Calculated properties

crystal	system	method	remark	result
CHCCHCHC(ads) → CCHCHC(ads) + CH(ads) on C49-TiSi₂(021) (Si termination, a < c < b)	-	optB88-vdW//rev-vdW-DF2	not checked against measurements	ΔE_rxn (species adsorbed separately) -0.09 eV
reaction Ru(acac)(CO)2* → Ru(acac)(CO)* + CO* on Ru/Si-terminated CsCl-type RuSi(110)	acac: acetylacetonate	rev-vdW-DF2	this method puts whole depositions too far uphill	ΔE_rxn (species adsorbed separately) -0.08 eV
the reaction BH2OC(CH3)(CHC(CH3)(O))* → BHOC(CH3)(CHC(CH3)(O))* + H* on Ir(111)	-	rev-vdW-DF2	not checked against measurements	ΔE_rxn (species adsorbed separately) -0.06 eV
AlCl₃F* → AlCl₃* + F* on the Al-terminated RuAl(100) surface	-	rev-vdW-DF2	this method puts whole depositions too far uphill	ΔE_rxn (species adsorbed separately) 0.38 eV
reaction TaCp(CO)* → Ta(Cp)* + CO* on N-terminated ε-TaN(10-11)	-	RPBE//rev-vdW-DF2	this method puts whole depositions too far uphill	ΔE_rxn (species adsorbed separately) 1.13 eV
reaction Si2* → 2 Si* on Ni-terminated δ-Ni2Si(100) (axes b < a < c)	-	rev-vdW-DF2	not checked against measurements; the surface itself rearranges	ΔE_rxn (species adsorbed separately) 0.12 eV
clean (110) facet of Mo	reaction tBuCOOH → C5H9O* + O* + H* (in which further bonds part too; tBuCOOH = pivalic acid), 1.12 nm² periodic slab model	r2SCAN+rVV10	not checked against measurements; other bonds change too	energy change of reaction from isolated reactants to adsorbed products -4.71 eV
amorphous SiO₂ film surface with an areal OH density of 4.1/nm²	reaction [C2H3O2]* + Ru(EtCp)(dmpd) → dmpd* + [C2H3O2]Ru(EtCp)* (Ru(EtCp)(dmpd) = (2,4-dimethylpentadienyl)(ethylcyclopentadienyl)ruthenium) at a full inhibitor layer of acetic acid (bound by AcOH + OH* → C2H3O2* + H2O; 3.4 per nm²), 1.45 nm² periodic slab model	rev-vdW-DF2//r2SCAN+rVV10	not checked against measurements; one patch of a glass that a learned potential made; the slab has a lower form	energy change of reaction from isolated reactants to adsorbed products 0.22 eV; ΔE, separated reactants → separated products 2.05 eV
transformation of surface-bound Mo(NH₂)I₄ into surface-bound Mo(HI)(NH)I₃ on the Mo/N-terminated (001) facet of β-phase Mo₂N	-	optB88-vdW//rev-vdW-DF2	this method puts whole depositions too far uphill; the program warned about an electronic state	ΔE_rxn (species adsorbed separately) 1.62 eV
reaction Rh(MeCp)(chd)* → Rh(cyclo[C(CH2)CHCHCHCH])(chd)* + H* on Rh(211)	chd: 1,3-cyclohexadiene	optB88-vdW//rev-vdW-DF2	this method puts whole depositions too far uphill; a bond is so stretched that an adsorbate may be little more than its pieces	ΔE_rxn (species adsorbed separately) -1.54 eV
reaction SiN(CH3)2* → N(CH3)2* + Si* on Si-terminated tetragonal MoSi2(112)	-	RPBE//rev-vdW-DF2	not checked against measurements	ΔE_rxn (species adsorbed separately) -0.66 eV
elementary step CH₃CCH₂* → CH₃CCH* + H* on the Al-terminated (110) surface of γ-TiAl	-	optB88-vdW//rev-vdW-DF2	not checked against measurements	ΔE_rxn (species adsorbed separately) -0.75 eV
bare tetragonal SrTiO3(001), SrO-ended	etch step *OH + *OH → *O + H2O(g) (H2O forming from OH and a neighbouring OH; once the site has reacted with 2 HF), 1.21 nm² cell	RPBE//r2SCAN+rVV10	not checked against measurements; other bonds change too; the initial surface may have a lower form	ΔE to separated products, best site found 1.22 eV
the reaction C2H6* → 2 CH3* on Al-terminated Al3Ti(110)	-	r2SCAN+rVV10//rev-vdW-DF2	not checked against measurements	ΔE_rxn (species adsorbed separately) 0.57 eV
the reaction HI* + Cl* → HCl* + I* on Cu(111)	-	RPBE//rev-vdW-DF2	not checked against measurements	ΔE_rxn (species adsorbed separately) -0.68 eV
clean (110) facet of W	reaction HfCp(NMe2)3 → Hf(C5H5)(NMe2)2* + NMe2* (HfCp(NMe2)3 = (cyclopentadienyl)tris(dimethylamido)hafnium), 1.13 nm² periodic slab model	rev-vdW-DF2//r2SCAN+rVV10	not checked against measurements	adsorbed-product state energy with respect to the isolated reactants (with annealing of the surface) -3.61 eV
amorphous carbon-doped silicon oxide (SiCOH) with a methyl/Si molar ratio of two thirds (represented by Si₂₇C₁₈O₄₅H₅₄)	reaction Si-CH3 + NH3 → Si-NH2 + CH4 of one molecule with one Si-CH3 bond, lowest value found among bonds of this type	r2SCAN+rVV10	this method missed its lab check on reaction energies; the glass is a bond-switching model	ΔE_rxn (vs. free molecule + empty glass, by-product removed to the gas phase, negative = favourable) -0.81 eV
the reaction Al(N(CH3)2)2Cl* → Al(N(CH3)2)2* + Cl* on Al/Ni-terminated NiAl(110)	-	optB88-vdW//rev-vdW-DF2	this method puts whole depositions too far uphill	ΔE_rxn (species adsorbed separately) 0.86 eV
CHCHC* → CHC* + CH* on Si-terminated NiSi₂(111)	-	rev-vdW-DF2	not checked against measurements	ΔE_rxn (species adsorbed separately) 1.53 eV
transfer of N(CH₃)₂ from adsorbed Al(N(CH₃)₂)(Me-amd) onto the Al/Co-terminated CoAl(110) surface to leave adsorbed Al(Me-amd)	Me-amd: N,N'-dimethylacetamidinate	r2SCAN+rVV10//rev-vdW-DF2	this method puts whole depositions too far uphill; the slab's lower magnetic state isn't used	ΔE_rxn (species adsorbed separately) 0.07 eV
CH₃C(O)CHC(CH₂)O* → CH₂C(O)CHC(CH₂)O* + H* on Ni(111)	-	r2SCAN+rVV10//rev-vdW-DF2	not checked against measurements	ΔE_rxn (species adsorbed separately) -0.01 eV
splitting of SiH₃N(CH₃)₂* into N(CH₃)₂* and SiH₃* on the tetragonal WSi₂(112) surface with silicon as the outermost layer	-	r2SCAN+rVV10//rev-vdW-DF2	not checked against measurements	ΔE_rxn (species adsorbed separately) -0.62 eV
otherwise H-covered 4H-SiC(0001) with bilayer steps	reaction H(g) + SiH2Cl* → SiH2* + HCl(g) (abstraction by a radical) at a surface C atom at a step's edge, a neighbouring C bears H, 2.62 nm² cell	rev-vdW-DF2//r2SCAN+rVV10	not checked against measurements; other bonds change too	energy of reaction between isolated reactants and isolated products -0.34 eV
amorphous Al₂O₃ film surface with an areal OH density of 7.2/nm²	reaction Mo(CO)6 → Mo(CO)5* + CO at a full inhibitor layer of butylamine (bound by BuNH2 + OH* → C4H10N* + H2O; 3.6 per nm²), less one molecule per cell,, 1.11 nm² periodic slab model	optB88-vdW//r2SCAN+rVV10	not checked against measurements; one patch of a glass that a learned potential made; the slab has a lower form	energy change of reaction from isolated reactants to adsorbed products 0.24 eV
amorphous Ta₂O₅ film surface with an areal OH density of 4.7/nm²	reaction O-H* + Ru(dmbd)(CO)3 → O-Ru(CO)3(dmbd·H)* (Ru(dmbd)(CO)3 = tricarbonyl(2,3-dimethylbutadiene)ruthenium), 1.27 nm² periodic slab model	optB88-vdW//r2SCAN+rVV10	not checked against measurements; one patch of a glass that a learned potential made; the slab has a lower form	adsorbed-product state energy with respect to the isolated reactants (with annealing of the surface) -1.33 eV
SiBCN (amorphous, 8 at% H, model formula Si₂₈B₂₄N₅₄C₈H₁₀)	reaction B-C + H2O → B-OH + H-C of one molecule with one B-C bond, at one 1.64 Å bond picked for a low transition state and for a low product, with the attacked B bonded to 1 N and 2 C, and the leaving C to 2 B and 2 Si at angles of 91°, 117° and 121° to the bond	r2SCAN+rVV10	this method missed its lab check on reaction energies; the glass is a bond-switching model; this glass's gap and easiest reactions may be those of defects; the molecule splits at another bond first	product-state energy with the free molecule plus empty glass as the zero of energy (negative = more stable) -2.55 eV
the reaction chd* → cyclo[CH2CHCHCHCHCH]* + H* on Ru(10-11)	chd: 1,3-cyclohexadiene	rev-vdW-DF2	not checked against measurements	ΔE_rxn (species adsorbed separately) -0.67 eV
Al(C₂H₅)F_ads → Al(C₂H₅)_ads + F_ads on aluminum-terminated Al₃Ta(110)	-	RPBE//rev-vdW-DF2	this method puts whole depositions too far uphill	ΔE_rxn (species adsorbed separately) 0.60 eV
amorphous Si2N2O with 1.7 NH2, 3.4 OH and 3.4 NH per nm²	reaction N-H* + MoCl5 → N-MoCl4* + HCl, 1.18 nm² cell	rev-vdW-DF2//r2SCAN+rVV10	not checked against measurements; its edge-sharing tetrahedra may be unusually reactive; one patch of a glass that a learned potential made; the slab has a lower form	ΔE, separated reactants → separated products -0.28 eV
amorphous Si₃N₄ with surface densities of 4.3 NH₂ and 4.3 NH per nm²	reaction N-H* + Zr(NMe2)4 → N-Zr(NMe2)3* + HNMe2 (Zr(NMe2)4 = tetrakis(dimethylamido)zirconium), 1.16 nm² periodic slab model	rev-vdW-DF2//r2SCAN+rVV10	not checked against measurements; includes a surface proton's move; its edge-sharing tetrahedra may be unusually reactive; one patch of a glass that a learned potential made; the slab has a lower form	energy change of reaction from isolated reactants to adsorbed products -0.79 eV; ΔE, separated reactants → separated products -0.27 eV; ΔE, separated reactants → separated products, annealed surface -0.92 eV; product desorption energy 0.53 eV
OH/H-terminated GaN(101̄0) (one OH per surface Ga, one H per surface N)	etch step *NH + HCl(g) → Cl (on 1 Ga) + *NH-H (HCl splitting its H-Cl bond), lateral cell size: 0.99 nm²	HSE06-D3(BJ)//r2SCAN+rVV10	not checked against measurements	reaction energy from separated reactants to product 0.88 eV
MoCl₄* + H* → MoCl₃* + HCl* on Si-terminated Mo₃Si(110)	-	r2SCAN+rVV10//rev-vdW-DF2	this method puts whole depositions too far uphill	ΔE_rxn (species adsorbed separately) 0.44 eV